Calculated properties

- hydroxylated bixbyite In$_{2}$O$_{3}$(111), OH_br density = 3.4 nm⁻² (br = bridging), reaction O-InMe2* + O → O-InOMe* + Me (ligand's substitution by a radical; following O-H* + InMe3 → O-InMe2* + CH4; the grafted In is bonded to one O and one OH of the surface), lateral cell area of 1.78 nm²: rev-vdW-DF2//r2SCAN+rVV10 (remark: not checked against measurements; no saddle was found) maximum uphill energy along the full pathway through desorption, from any state to any later one 0.34 eV
- Si vacancy near the interface of SiO$_{2}$ on the (1$\bar{1}$00) face of 4H-SiC, 4-fold C-coordinated site in 4H-SiC, 1.9 Å away from interface 1: TASK (remark: one site in one model; the defect moves or rebonds away from this site; a broken-symmetry spin state; the same calculation in HSE06 missed its lab check) (0/-2) charge transition level above the VBM of 4H-SiC 1.78 eV
- aqueous cleavage of the Ti-N bond of Ti(OOH)(OH)2-NHTi(OH)3 (a cluster model of titanium nitride in peroxide) by OH⁻, microsolvated by 3 additional H2O, c(etchant) = 1 mol/L, bond hydrolysis: ωB97M-V/SMD//B3LYP-D4 (remark: this method missed its lab check; includes the metal's uptake of water; the metal may hold too few waters; forms with a further bridge, which can be much lower, were left out) Gibbs free energy of association of the separated reactants into the reactant complex at 25 °C -50.5 kJ mol⁻¹
- Mo((CH3)3CN)2(N(CH3)2)2 adsorbed on Mo(110) precovered with 2.3 (CH3)3CN per nm², lateral cell area: 1.75 nm²: r2SCAN+rVV10//rev-vdW-DF2 (remark: a rough estimate, and no saddle; the path's top lies elsewhere) energy barrier for the molecule to penetrate the adlayer, relative to the gas phase 0.10 eV
- one Cd atom on free-standing monolayer 1H-MoSe2 with O in place of one Se of the upper face, where it lands from above, in a periodic sheet of 81 atoms: r2SCAN+rVV10 HOMO energy relative to the vacuum level on the atom's side -5.33 eV, lowest unoccupied level relative to vacuum on the atom side -4.12 eV
- H loss from BHN(C(CH$_{3}$)(NCH$_{3}$))(CH$_{3}$)* to give BN(C(CH$_{3}$)(NCH$_{3}$))(CH$_{3}$)* + H* on the Ru(10$\bar{1}$1) facet: rev-vdW-DF2 r(B···H) of the scissile bond in the transition structure 1.74 Å, imaginary frequency of the transition state (magnitude, rigid slab) 674 cm⁻¹, Bader charge on the adsorbate in the transition state (net) -0.57 e, zero-point vibrational energy correction to the forward reaction barrier -0.06 eV
- isolated slab with 6 metal-atom layers built from bulk antipolar Pbca HfO$_{2}$ in the (001) orientation, indexed to 10.0 Å × 5.2 Å × 5.0 Å, uncovered surfaces, 1 Ti for Hf per 52 Å² of cell area, dopants in the outermost cation layer: r2SCAN+rVV10 (remark: not checked against measurements) average change in bond vectors upon doping, cation layer 1 counted from the surface near the dopants 0.20 Å, average change in bond vectors upon doping, cation layer 2 counted from the surface near the dopants 0.09 Å, average change in bond vectors upon doping, cation layer 3 counted from the surface near the dopants 0.03 Å, average change in bond vectors upon doping, cation layer 4 counted from the surface near the dopants 0.01 Å, average change in bond vectors upon doping, cation layer 5 counted from the surface near the dopants 0.01 Å, average change in bond vectors upon doping, cation layer 6 counted from the surface near the dopants 0.00 Å
- C substituting for O near the a-Al$_{2}$O$_{3}$/a-InGa$_{3}$Zn$_{2}$O$_{8}$ interface, in the amorphous InGa$_{3}$Zn$_{2}$O$_{8}$, 1.8 Å away from interface 1: HISS (remark: one site in one model; one charge is only metastable; the glass itself may hold the carrier; includes a wider rearrangement of the stack; an unsure charge correction; its depth differs with its charge; the same calculation in HSE06 missed its lab check) ε(+6/+4) − E$_{VBM}$, a-InGa$_{3}$Zn$_{2}$O$_{8}$ 4.75 eV, ε(+6/+2) − E$_{VBM}$, a-InGa$_{3}$Zn$_{2}$O$_{8}$ 4.14 eV
- ZrCp(NMe2)3 adsorbed on bare β-Ga2O3(010), coverage 0.73 per nm², intact: r2SCAN+rVV10 (remark: the surface is metastable, as it has a lower form; a bond of the surface opens) shortest bond from adsorbate Zr to surface O 2.18 Å, shortest bond from adsorbate N to surface Ga 1.89 Å, largest change in d(Zr–N) from the free to the adsorbed molecule 0.361 Å, largest change in d(Zr–C) from the free to the adsorbed molecule 0.081 Å, largest change in d(C–N) from the free to the adsorbed molecule 0.046 Å
- ordered Hf$_{0.5}$Zr$_{0.5}$O$_{2}$ in Pc, tantalum–scandium complex (Ta$_{Hf}$–Sc$_{Hf}$), polar orthorhombic phase, Hf and Zr in alternate (001) planes, charge -1, spin 1/2, about C1 symmetry, nucleus: O with 2 Zr at 2.13 to 2.20 Å, 1 Sc at 2.15 Å and 1 Ta at 2.20 Å, 2.2 Å from the atom with the most spin: HSE06 principal component of A(¹⁷O) with the smallest absolute value 3.47 MHz, intermediate-magnitude principal value of the ¹⁷O hyperfine tensor 4.77 MHz, principal component of A(¹⁷O) with the largest absolute value -6.68 MHz, core-polarization contribution to the ¹⁷O isotropic hyperfine coupling constant 1.58 MHz
- tetragonal strontium titanium oxide in I4/mcm, cadmium substitutional on titanium (Cd$_{Ti}$), charge -2, atom: Ti with 6 O at 1.80 to 2.01 Å, 3.9 Å from the defect: r2SCAN ΔSCF (remark: such values missed their lab check, which had only other elements) Ti 2p core-level binding energy shift from the defect-free crystal -0.23 eV, initial-state contribution to the Ti 2p core-level shift relative to the perfect crystal -0.33 eV, core-hole screening component of the titanium 2p XPS chemical shift vs. the defect-free crystal 0.10 eV
- Q³ α-cristobalite SiO$_{2}$(101) surface (4.9 SiOH nm⁻²), band of the O-H stretch of weakly hydrogen-bonded OH bonded to Si (2 modes per cell) at the reacting site after the step Al-O-H* + HfCl4 → Al-O-HfCl3* + HCl (earlier: AlMe3 monomer binds at O-H and loses Me as CH4, then H2O replaces the grafted group's Me with OH, releasing CH4 (twice)), A$_{cell}$ = 1.6 nm²: PBEsol (remark: not checked against measurements; the product may have lower forms) absolute IR intensity A per cell (E-field perpendicular to the surface) 140 km/mol